Calculated properties

Q: What does DFT (r2SCAN) give for Si on C's site at the Si core of the basal 30° Shockley partial in SiC (P63mc) (4H polytype, Burgers vector 1/3⟨1-100⟩, line along ⟨11-20⟩, glide plane (0001), core structure: glide set, with its core atoms paired along the line, one defect per 12.3 Å of line) (remark: this method missed its lab check in Si)?
A: The binding energy to the dislocation (positive if they attract, Fermi level 0.44 eV above the valence band) is 1.41 eV and the binding energy to the dislocation (positive if they attract, Fermi level 2.44 eV above the valence band) is 1.41 eV.

Q: What does DFT (r2SCAN) give for oxygen on the arsenic sublattice at the B-core 90° Shockley partial dislocation in BAs (F-43m) (Burgers vector 1/6⟨112⟩, line along ⟨110⟩, glide plane (111), core structure: glide set, with the double-period reconstruction, one defect per 13.5 Å of line) (remark: this method missed its lab check in Si; the clean dislocation would itself be charged; includes the potential of a charged line, which depends on the cell)?
A: The binding energy to the dislocation (positive if they attract, Fermi level at mid-gap, charge +1 at the core and 0 in the bulk) is 1.88 eV.

Task: estimate the HSE06 on r2SCAN geometries result for substitutional Mn on the In site at the P core of the Lomer edge dislocation in InP (F-43m) (Burgers vector 1/2⟨110⟩, line along ⟨110⟩, glide plane (001), core structure: 5/7 ring, one defect per 16.7 Å of line) (remark: the same calculation in r2SCAN missed its lab check in Si; the crystal between the cell's cores is strongly sheared).
Answer: binding energy to the dislocation (positive if they attract, charge 0) 0.44 eV

Task: estimate the HSE06 on r2SCAN geometries result for perfect 60° dislocation with an interstitial V at its core, in Si (Fd-3m) (Burgers vector 1/2⟨110⟩, line along ⟨110⟩, glide plane (111), core structure: glide set, with a 5/7 ring and its core atoms paired along the line, one defect per 15.4 Å of line) (remark: the same calculation in r2SCAN missed its lab check).
Answer: binding energy to the dislocation (positive if they attract, charge +1) 0.32 eV and binding energy to the dislocation (positive if they attract, charge +2) 0.31 eV